DD-PBE0 predicts that a single F-for-O substitution in a low-density model of amorphous InGaZnO₄ at 5.24 g/cm³ (at an O site originally bonded to Ga at 1.82 Å, In at 2.15 Å, In at 2.19 Å) (remark: a learned potential made the glass; not checked against measurements; one site in one model; includes a lasting rearrangement of the glass) has a transition level below conduction band (+1/-1) of -0.16 eV.